Relaxed structures from a DFT study of these cases:
- a Si vacancy with added 2 H near the interface of nitrided SiO2 on 4H-SiC(11-20)
- a Si vacancy near the interface of nitrided SiO2 on 4H-SiC(11-20)

They can include metastable forms and reference structures, such as a clean host or a free molecule. Learned potentials proposed many of the starting structures, and made any amorphous part.

A periodic cell (C68H6N12O60Si106, charge -1, net moment 1 μB), relaxed in HSE06:
252
Lattice="10.6618 0 0 0 10.0772 0 0.2082 1.0451 27.3764" pbc="T T T"
Si 2.631 0.167 0.618
C 2.72 2.129 0.581
Si 8.011 0.404 0.744
Si 0.946 2.881 0.659
Si 9.95 5.386 0.697
Si 6.197 7.814 0.73
C 6.3 9.689 0.718
Si 6.259 2.851 0.805
Si 4.588 5.282 0.801
Si 0.938 7.84 0.788
N 7.844 2.15 0.929
N 0.872 4.642 0.868
N 6.208 4.602 0.916
N 4.627 7.033 0.923
N 10.014 7.134 0.915
N 1.004 9.602 0.867
C 0.036 2.125 2.144
C 8.931 4.666 2.134
C 3.617 9.656 2.138
Si 0.074 0.236 2.187
Si 5.373 0.261 2.216
Si 3.577 2.742 2.219
Si 8.906 2.775 2.193
C 3.578 4.639 2.234
Si 1.815 5.27 2.219
Si 7.162 5.281 2.215
C 1.876 7.151 2.23
C 7.207 7.168 2.162
Si 3.647 7.749 2.223
Si 8.982 7.796 2.195
C 8.961 9.699 2.166
C 5.34 2.143 2.26
Si 2.716 0.216 3.722
Si 8.066 0.246 3.745
C 2.687 2.115 3.735
Si 0.913 2.749 3.735
Si 9.819 5.281 3.737
Si 6.298 7.796 3.742
C 0.936 9.684 3.748
C 6.284 9.688 3.735
C 8.059 2.149 3.759
Si 6.267 2.765 3.776
C 0.931 4.642 3.756
C 6.282 4.659 3.767
Si 4.492 5.272 3.775
C 4.518 7.173 3.773
C 9.831 7.182 3.756
Si 0.956 7.791 3.764
Si 0.057 0.237 5.293
Si 5.391 0.238 5.281
C 0.044 2.131 5.279
C 5.376 2.132 5.292
Si 3.595 2.748 5.284
Si 8.934 2.76 5.3
C 3.6 4.638 5.293
C 8.936 4.649 5.277
Si 1.824 5.271 5.294
Si 7.162 5.281 5.3
C 1.841 7.168 5.289
C 7.176 7.175 5.275
Si 3.618 7.794 5.298
Si 8.949 7.798 5.294
C 3.611 9.683 5.266
C 8.942 9.687 5.281
C 2.711 2.13 6.819
C 8.043 2.136 6.829
Si 0.935 2.755 6.823
Si 6.266 2.759 6.83
C 0.938 4.643 6.822
C 6.272 4.648 6.826
Si 4.495 5.274 6.831
Si 9.827 5.279 6.825
C 4.504 7.17 6.823
C 9.835 7.173 6.82
Si 0.949 7.794 6.826
Si 6.278 7.798 6.812
C 0.944 9.683 6.826
C 6.275 9.685 6.81
Si 2.719 10.314 6.819
Si 8.051 10.318 6.826
C 5.376 2.132 8.348
C 1.843 7.169 8.343
C 7.168 7.176 8.332
C 10.708 2.13 8.353
Si 3.601 2.756 8.366
Si 8.932 2.757 8.374
C 3.604 4.644 8.355
C 8.935 4.647 8.355
Si 1.828 5.275 8.361
Si 7.161 5.282 8.367
Si 3.616 7.794 8.363
Si 8.945 7.795 8.362
C 3.609 9.684 8.351
C 8.941 9.685 8.356
Si 5.385 10.318 8.351
Si 10.716 10.314 8.375
C 2.707 2.128 9.899
C 8.04 2.133 9.906
Si 0.93 2.751 9.899
Si 6.262 2.763 9.887
C 0.934 4.639 9.884
C 6.27 4.641 9.885
Si 4.5 5.274 9.896
Si 9.82 5.277 9.903
C 4.509 7.172 9.891
C 9.85 7.172 9.874
Si 0.957 7.792 9.883
Si 6.275 7.808 9.88
C 0.947 9.681 9.912
C 6.276 9.691 9.874
Si 2.721 10.312 9.904
Si 8.056 10.315 9.906
C 7.294 7.098 11.236
C 10.707 2.122 11.426
C 5.375 2.162 11.407
Si 3.589 2.762 11.444
C 3.607 4.642 11.412
C 8.931 4.629 11.436
Si 1.83 5.266 11.417
Si 7.153 5.265 11.442
C 1.847 7.172 11.39
Si 3.621 7.793 11.434
Si 8.988 7.804 11.441
C 3.614 9.694 11.437
C 8.943 9.694 11.439
Si 5.394 10.345 11.403
Si 8.925 2.747 11.462
Si 10.721 10.304 11.474
C 9.908 7.169 12.936
C 6.297 9.851 12.939
C 2.666 2.14 13.02
C 8.032 2.15 13.032
Si 0.892 2.719 12.995
Si 6.254 2.794 12.972
C 0.931 4.623 12.952
C 6.261 4.675 13
Si 4.467 5.269 12.978
Si 9.842 5.288 12.952
C 4.455 7.125 12.981
H 5.519 7.361 12.988
Si 0.996 7.782 12.957
Si 2.711 10.333 12.989
Si 8.088 10.321 13.018
H 6.31 8.772 13.101
C 0.96 9.672 13.063
N 5.213 2.183 14.248
N 2.006 7.105 14.22
N 10.585 1.996 14.3
N 3.477 4.616 14.291
N 7.395 7.104 14.347
N 9.022 9.58 14.334
Si 1.88 5.371 14.385
Si 8.909 7.784 14.431
Si 5.343 10.51 14.367
Si 9.013 2.784 14.522
Si 3.631 2.881 14.452
C 9.025 4.662 14.535
Si 7.264 5.448 14.451
Si 3.585 7.817 14.458
C 3.662 9.69 14.462
Si 10.595 10.323 14.545
H 3.139 10.04 15.361
O 6.325 10.167 15.592
O 0.947 5.124 15.712
O 9.788 7.14 15.707
H 8.441 2.269 15.786
O 6.467 4.855 15.762
Si 10.013 5.526 15.878
O 4.138 7.321 15.904
O 3.138 2.517 15.984
O 0.453 9.922 16.076
O 4.165 4.67 17.105
Si 5.756 5.023 17.169
Si 6.388 10.004 17.159
Si 3.34 3.32 17.39
O 9.569 5.095 17.386
Si 4.646 7.568 17.405
O 5.146 9.088 17.619
O 7.77 9.334 17.592
O 5.849 6.537 17.718
Si 0.543 9.968 17.699
O 6.406 1.377 17.823
O 0.437 1.433 18.143
O 1.917 3.582 18.084
O 6.407 3.988 18.226
O 1.951 9.393 18.259
O 4.219 2.502 18.492
O 3.459 7.314 18.478
O 10.079 9.172 18.568
Si 5.823 2.568 18.704
Si 0.955 2.674 19.006
Si 9.886 5.034 18.955
Si 8.528 9.299 19.003
O 0.455 6.031 19.326
Si 2.757 8.485 19.329
O 10.319 3.543 19.409
O 7.91 8.043 19.809
O 8.636 5.506 19.887
O 8.259 10.601 19.946
O 3.936 9.313 20.062
O 6.296 2.356 20.224
O 1.798 2.2 20.301
O 1.808 7.888 20.505
Si 0.676 6.775 20.743
Si 8.451 6.868 20.756
Si 7.197 1.227 20.948
O 9.918 7.39 21.236
O 6.134 10.174 21.45
Si 4.556 9.791 21.463
O 3.731 1.042 21.835
Si 2.347 1.849 21.756
O 1.043 5.709 21.915
O 7.482 6.624 22.021
O 8.045 1.981 22.113
O 1.176 0.99 22.488
O 4.315 8.605 22.537
O 2.668 3.166 22.648
O 9.68 4.125 22.667
O 7.003 4.233 22.948
Si 8.32 3.285 23.037
Si 0.184 5.16 23.174
Si 6.851 5.814 23.282
O 5.316 6.328 23.546
Si 4.942 7.9 23.838
O 10.193 6.37 23.996
O 6.393 8.543 24.073
Si 1.022 10.857 24.08
Si 2.323 3.396 24.208
O 1.207 4.542 24.251
O 1.899 9.597 24.54
O 10.136 10.738 24.453
O 8.569 2.786 24.565
O 7.699 6.001 24.66
O 1.653 2.066 24.832
O 7.562 10.524 25.029
O 3.6 3.752 25.113
Si 9.103 6.666 25.126
O 3.999 8.237 25.126
O 8.887 8.264 25.064
Si 8.888 1.342 25.203
Si 7.432 8.937 25.214
Si 2.845 9.18 25.779
Si 4.042 3.994 26.644
O 9.536 6.133 26.591
O 6.906 8.408 26.637
O 3.386 10.493 26.627
O 9.156 1.336 26.788
H 0.419 3.619 26.796
O 1.887 8.375 26.805
O 5.591 3.475 26.851
O 4.114 5.619 26.867
H 5.97 11.079 27.204

A periodic cell (C68H6N12O60Si106, charge -1, net moment 1 μB), relaxed in HSE06:
252
Lattice="10.6618 0 0 0 10.0772 0 0.2082 1.0451 27.3764" pbc="T T T"
Si 2.631 0.17 0.616
C 2.72 2.132 0.579
Si 8.009 0.407 0.743
Si 0.946 2.884 0.657
Si 9.949 5.389 0.697
Si 6.197 7.817 0.729
C 6.299 9.692 0.715
Si 6.259 2.854 0.803
Si 4.588 5.285 0.799
Si 0.937 7.843 0.788
N 7.844 2.154 0.926
N 0.872 4.645 0.866
N 6.208 4.605 0.913
N 4.627 7.036 0.921
N 10.013 7.137 0.913
N 1.004 9.605 0.865
C 0.035 2.129 2.142
C 8.931 4.669 2.132
C 3.616 9.659 2.136
Si 0.073 0.239 2.185
Si 5.373 0.264 2.214
Si 3.577 2.745 2.217
Si 8.906 2.778 2.191
C 3.578 4.642 2.231
Si 1.815 5.274 2.218
Si 7.161 5.285 2.213
C 1.876 7.154 2.228
C 7.206 7.172 2.16
Si 3.647 7.752 2.221
Si 8.981 7.799 2.194
C 8.96 9.702 2.163
C 5.34 2.146 2.257
Si 2.716 0.22 3.72
Si 8.066 0.25 3.744
C 2.687 2.118 3.732
Si 0.913 2.753 3.733
Si 9.819 5.285 3.736
Si 6.298 7.8 3.74
C 0.935 9.688 3.745
C 6.284 9.692 3.732
C 8.059 2.153 3.757
Si 6.267 2.769 3.774
C 0.931 4.646 3.754
C 6.282 4.662 3.765
Si 4.492 5.276 3.773
C 4.518 7.176 3.771
C 9.83 7.186 3.755
Si 0.956 7.795 3.763
Si 0.057 0.241 5.29
Si 5.391 0.242 5.279
C 0.044 2.135 5.276
C 5.376 2.137 5.289
Si 3.595 2.752 5.282
Si 8.934 2.763 5.299
C 3.601 4.642 5.291
C 8.936 4.653 5.275
Si 1.824 5.275 5.292
Si 7.162 5.286 5.299
C 1.841 7.172 5.287
C 7.175 7.179 5.273
Si 3.618 7.799 5.296
Si 8.948 7.802 5.293
C 3.611 9.688 5.263
C 8.942 9.691 5.278
C 2.711 2.135 6.816
C 8.043 2.14 6.827
Si 0.936 2.759 6.821
Si 6.266 2.764 6.828
C 0.938 4.647 6.82
C 6.272 4.653 6.825
Si 4.496 5.279 6.83
Si 9.827 5.283 6.823
C 4.503 7.175 6.822
C 9.835 7.177 6.819
Si 0.949 7.799 6.824
Si 6.278 7.804 6.811
C 0.945 9.688 6.823
C 6.274 9.691 6.807
Si 2.72 10.318 6.817
Si 8.051 10.322 6.824
C 5.376 2.137 8.344
C 10.708 2.135 8.35
C 1.843 7.174 8.342
C 7.165 7.181 8.331
C 3.61 9.69 8.348
Si 3.603 2.76 8.363
Si 8.931 2.76 8.373
C 3.605 4.65 8.354
C 8.935 4.65 8.353
Si 1.83 5.28 8.358
Si 7.161 5.288 8.366
Si 3.617 7.801 8.362
Si 8.941 7.801 8.359
C 8.942 9.69 8.352
Si 5.387 10.323 8.352
Si 10.716 10.318 8.372
C 2.708 2.135 9.894
C 8.04 2.136 9.904
Si 0.933 2.753 9.895
Si 6.259 2.763 9.887
C 0.936 4.643 9.882
C 6.271 4.646 9.886
Si 4.501 5.282 9.894
Si 9.822 5.28 9.898
C 4.508 7.179 9.892
C 9.848 7.175 9.873
Si 0.954 7.799 9.877
Si 6.276 7.819 9.883
C 0.949 9.687 9.908
C 6.277 9.697 9.868
Si 2.725 10.318 9.903
Si 8.052 10.318 9.903
C 7.29 7.104 11.242
C 10.711 2.126 11.422
C 5.369 2.165 11.394
Si 3.596 2.765 11.437
C 8.934 4.63 11.434
C 3.612 4.65 11.413
Si 1.834 5.27 11.412
Si 7.156 5.267 11.436
C 1.838 7.175 11.386
Si 3.61 7.806 11.428
Si 8.98 7.817 11.429
C 3.611 9.7 11.432
C 8.948 9.697 11.432
Si 5.422 10.321 11.436
Si 8.927 2.741 11.463
Si 10.718 10.308 11.467
Si 9.849 5.284 12.941
C 9.901 7.168 12.938
H 5.469 7.536 12.871
C 6.299 9.812 12.918
C 2.671 2.145 13.015
C 8.046 2.141 13.031
Si 0.9 2.719 12.987
Si 6.252 2.749 12.967
C 0.934 4.624 12.952
C 6.272 4.669 13.01
Si 4.478 5.28 12.973
C 4.456 7.141 12.974
Si 1.001 7.786 12.95
Si 2.715 10.337 12.979
Si 8.031 10.281 12.999
C 0.958 9.676 13.058
N 2.004 7.102 14.22
H 6.694 7.669 14.195
N 10.595 2.004 14.302
N 5.218 2.167 14.256
N 3.491 4.62 14.287
N 9.027 9.574 14.336
Si 5.371 10.456 14.306
Si 3.648 2.874 14.446
Si 1.894 5.366 14.378
Si 3.578 7.835 14.446
Si 9.006 7.815 14.446
Si 9.016 2.768 14.509
C 9.028 4.669 14.54
Si 7.262 5.349 14.477
N 7.454 7.068 14.485
C 3.655 9.696 14.453
Si 10.602 10.333 14.537
H 3.149 10.063 15.354
O 6.317 10.13 15.58
O 0.961 5.108 15.709
O 9.815 7.124 15.716
H 8.449 2.276 15.784
O 6.456 4.832 15.793
Si 10.036 5.505 15.886
O 4.17 7.333 15.882
O 3.127 2.528 15.977
O 0.448 9.923 16.073
O 4.146 4.675 17.119
Si 6.376 10.013 17.146
Si 5.733 5.022 17.198
Si 3.325 3.316 17.386
O 9.574 5.082 17.387
Si 4.638 7.582 17.397
O 5.138 9.099 17.629
O 7.756 9.339 17.59
O 5.839 6.545 17.715
Si 0.534 9.971 17.697
O 6.402 1.395 17.797
O 0.417 1.433 18.145
O 1.904 3.576 18.085
O 6.384 3.996 18.258
O 1.941 9.404 18.265
O 4.204 2.494 18.485
O 3.44 7.321 18.454
O 10.067 9.166 18.557
Si 5.808 2.56 18.704
Si 0.946 2.668 19.011
Si 9.884 5.028 18.962
Si 8.518 9.297 18.998
O 0.451 6.028 19.325
Si 2.749 8.487 19.325
O 10.313 3.539 19.421
O 7.903 8.038 19.803
O 8.63 5.505 19.882
O 8.252 10.596 19.944
O 3.935 9.3 20.062
O 6.276 2.332 20.221
O 1.794 2.192 20.301
O 1.803 7.885 20.499
Si 0.67 6.774 20.742
Si 8.445 6.867 20.753
Si 7.189 1.216 20.95
O 9.912 7.39 21.231
Si 4.552 9.78 21.464
O 6.132 10.159 21.454
O 3.729 1.034 21.83
Si 2.346 1.843 21.756
O 1.037 5.707 21.911
O 7.477 6.622 22.018
O 8.037 1.979 22.107
O 1.174 0.985 22.488
O 4.308 8.597 22.539
O 2.669 3.161 22.646
O 9.675 4.122 22.66
O 7 4.232 22.943
Si 8.316 3.282 23.033
Si 0.18 5.156 23.171
Si 6.848 5.811 23.282
O 5.313 6.324 23.547
Si 4.939 7.896 23.841
O 10.19 6.366 23.992
O 6.39 8.54 24.072
Si 1.021 10.854 24.081
Si 2.323 3.393 24.206
O 1.204 4.537 24.245
O 1.899 9.595 24.539
O 10.135 10.737 24.452
O 8.566 2.783 24.559
O 7.698 5.997 24.658
O 1.653 2.064 24.83
O 7.561 10.522 25.023
O 3.598 3.754 25.11
Si 9.101 6.665 25.125
O 3.998 8.235 25.128
O 8.884 8.262 25.058
Si 8.886 1.341 25.201
Si 7.43 8.936 25.212
Si 2.844 9.18 25.78
Si 4.041 3.997 26.642
O 9.536 6.134 26.59
O 6.906 8.409 26.636
O 3.386 10.494 26.625
O 9.153 1.337 26.785
O 5.591 3.478 26.848
H 0.419 3.623 26.793
O 1.885 8.376 26.804
O 4.114 5.622 26.865
H 5.969 11.082 27.201

A periodic cell (C68H6N12O60Si106, charge -2), relaxed in HSE06:
252
Lattice="10.6618 0 0 0 10.0772 0 0.2082 1.0451 27.3764" pbc="T T T"
Si 2.631 0.169 0.622
C 2.719 2.131 0.581
Si 8.009 0.407 0.748
Si 0.945 2.883 0.663
Si 9.949 5.388 0.702
Si 6.196 7.817 0.73
C 6.299 9.691 0.715
Si 6.258 2.854 0.808
Si 4.588 5.285 0.804
Si 0.937 7.842 0.791
N 7.844 2.153 0.926
N 0.872 4.644 0.866
N 6.208 4.604 0.912
N 4.625 7.036 0.917
N 10.013 7.137 0.91
N 1.003 9.605 0.864
C 0.035 2.127 2.143
C 8.93 4.668 2.132
C 3.617 9.658 2.136
Si 0.074 0.238 2.19
Si 5.373 0.263 2.218
Si 3.577 2.745 2.223
Si 8.905 2.777 2.196
C 3.578 4.641 2.232
Si 1.814 5.272 2.223
Si 7.16 5.284 2.217
C 1.876 7.153 2.227
C 7.207 7.171 2.154
Si 3.647 7.751 2.224
Si 8.981 7.798 2.196
C 8.961 9.701 2.164
C 5.34 2.146 2.258
Si 2.716 0.218 3.726
C 2.686 2.117 3.733
Si 0.912 2.752 3.74
Si 9.818 5.284 3.743
Si 6.298 7.799 3.74
C 0.935 9.687 3.746
C 6.284 9.692 3.732
Si 8.066 0.249 3.75
C 8.058 2.152 3.758
Si 6.266 2.768 3.78
C 0.93 4.645 3.754
C 6.282 4.661 3.764
Si 4.492 5.275 3.779
C 4.518 7.175 3.768
C 9.831 7.185 3.752
Si 0.956 7.794 3.767
Si 0.056 0.239 5.297
Si 5.391 0.241 5.285
C 0.043 2.133 5.277
C 5.375 2.136 5.29
Si 3.595 2.751 5.289
Si 8.933 2.763 5.306
C 3.6 4.641 5.292
C 8.935 4.653 5.276
Si 1.823 5.274 5.299
Si 7.161 5.286 5.305
C 1.841 7.171 5.285
C 7.176 7.178 5.26
Si 3.619 7.796 5.301
Si 8.948 7.8 5.298
C 3.612 9.686 5.263
C 8.942 9.69 5.279
C 2.71 2.132 6.817
C 8.043 2.139 6.828
Si 0.935 2.758 6.829
Si 6.266 2.764 6.836
C 0.936 4.646 6.821
C 6.272 4.652 6.824
Si 4.497 5.278 6.837
Si 9.824 5.285 6.833
C 4.506 7.173 6.816
C 9.836 7.177 6.816
Si 0.949 7.795 6.831
Si 6.282 7.8 6.809
C 0.945 9.686 6.824
C 6.275 9.69 6.804
Si 2.72 10.315 6.825
Si 8.051 10.32 6.833
C 5.376 2.132 8.347
C 1.851 7.172 8.337
C 7.162 7.185 8.306
C 3.612 9.685 8.348
C 10.707 2.133 8.351
Si 3.604 2.758 8.37
Si 8.929 2.764 8.381
C 3.603 4.646 8.353
C 8.932 4.652 8.356
Si 1.829 5.279 8.366
Si 7.157 5.299 8.379
Si 3.625 7.793 8.369
Si 8.938 7.793 8.371
C 8.941 9.688 8.354
Si 5.391 10.315 8.358
Si 10.714 10.315 8.38
C 2.708 2.129 9.897
C 8.038 2.136 9.904
Si 0.929 2.754 9.902
Si 6.263 2.774 9.892
C 0.932 4.642 9.882
C 6.266 4.645 9.887
Si 4.505 5.28 9.9
Si 9.813 5.292 9.912
C 4.514 7.173 9.886
C 9.864 7.181 9.87
Si 0.955 7.791 9.881
Si 6.316 7.78 9.921
C 0.951 9.683 9.909
C 6.279 9.687 9.87
Si 2.723 10.312 9.906
Si 8.051 10.315 9.911
C 7.252 7.128 11.281
C 10.704 2.121 11.422
C 5.376 2.163 11.408
Si 3.593 2.764 11.443
C 3.608 4.643 11.414
C 8.925 4.631 11.438
Si 1.83 5.268 11.417
Si 7.154 5.345 11.436
C 1.844 7.173 11.389
Si 3.625 7.787 11.432
Si 8.915 7.778 11.427
C 3.616 9.692 11.436
C 8.941 9.692 11.434
Si 5.402 10.341 11.4
Si 8.92 2.757 11.463
Si 10.71 10.299 11.469
Si 9.832 5.29 12.947
C 9.88 7.169 12.936
H 5.518 7.357 12.937
C 6.294 9.851 12.943
C 2.663 2.137 13.015
C 8.032 2.148 13.032
Si 0.889 2.719 12.989
Si 6.257 2.808 12.971
C 0.928 4.622 12.95
C 6.269 4.682 13.009
Si 4.48 5.271 12.979
C 4.452 7.126 12.986
Si 0.974 7.775 12.953
Si 2.708 10.328 12.983
Si 8.086 10.314 13.011
H 6.315 8.766 13.058
C 0.956 9.668 13.059
N 5.208 2.181 14.244
N 1.999 7.101 14.216
N 10.586 1.992 14.298
N 3.477 4.614 14.292
N 9.017 9.577 14.339
Si 3.631 2.881 14.441
Si 1.881 5.367 14.378
Si 3.579 7.814 14.45
Si 5.339 10.51 14.358
Si 9.014 2.782 14.517
C 9.029 4.658 14.539
Si 7.26 5.446 14.479
N 7.391 7.096 14.518
Si 8.899 7.772 14.453
C 3.657 9.688 14.461
Si 10.587 10.319 14.534
H 3.131 10.041 15.356
O 6.311 10.187 15.602
O 0.959 5.106 15.714
O 9.843 7.143 15.706
H 8.447 2.265 15.784
O 6.47 4.786 15.777
Si 10.027 5.526 15.865
O 4.117 7.321 15.91
O 3.135 2.513 15.98
O 0.45 9.926 16.076
O 4.161 4.664 17.12
Si 5.757 5.003 17.17
Si 6.388 9.998 17.158
Si 3.335 3.312 17.381
O 9.579 5.095 17.383
Si 4.652 7.555 17.396
O 5.16 9.071 17.632
O 7.778 9.338 17.59
O 5.85 6.52 17.712
Si 0.543 9.962 17.691
O 6.404 1.359 17.857
O 1.916 3.577 18.086
O 0.439 1.422 18.16
O 6.393 3.98 18.256
O 1.95 9.383 18.257
O 4.206 2.487 18.491
O 3.473 7.307 18.489
O 10.083 9.169 18.577
Si 5.809 2.557 18.714
Si 9.893 5.032 18.946
Si 0.956 2.671 19.006
Si 8.53 9.301 18.999
O 0.462 6.027 19.329
Si 2.762 8.48 19.323
O 10.322 3.543 19.415
O 7.913 8.045 19.812
O 8.645 5.506 19.886
O 8.258 10.598 19.953
O 3.929 9.322 20.064
O 6.275 2.347 20.241
O 1.8 2.205 20.308
O 1.815 7.886 20.506
Si 0.681 6.775 20.74
Si 8.457 6.867 20.75
Si 7.191 1.222 20.949
O 9.922 7.389 21.237
Si 4.554 9.789 21.463
O 6.134 10.165 21.459
O 3.731 1.04 21.847
Si 2.349 1.851 21.759
O 1.046 5.711 21.918
O 7.487 6.623 22.018
O 8.042 1.98 22.113
O 1.175 0.994 22.492
O 4.311 8.6 22.535
O 2.671 3.167 22.653
O 9.679 4.126 22.665
O 7.003 4.234 22.947
Si 8.32 3.284 23.034
Si 0.183 5.162 23.172
Si 6.854 5.816 23.279
O 5.318 6.329 23.543
Si 4.941 7.901 23.837
O 10.192 6.37 23.995
O 6.392 8.544 24.069
Si 1.024 10.858 24.083
Si 2.323 3.398 24.212
O 1.203 4.541 24.251
O 1.901 9.599 24.538
O 10.137 10.74 24.454
O 8.57 2.787 24.561
O 7.7 6.002 24.658
O 1.653 2.067 24.835
O 7.563 10.525 25.017
O 3.599 3.757 25.115
Si 9.103 6.668 25.128
O 3.999 8.238 25.124
O 8.884 8.266 25.058
Si 8.887 1.344 25.203
Si 7.43 8.94 25.211
Si 2.845 9.182 25.782
Si 4.04 3.997 26.649
O 9.537 6.136 26.59
O 6.901 8.414 26.631
O 3.386 10.496 26.624
O 9.151 1.337 26.786
O 5.591 3.478 26.849
H 0.421 3.622 26.796
O 1.885 8.378 26.802
O 4.114 5.623 26.865
H 5.969 11.084 27.202
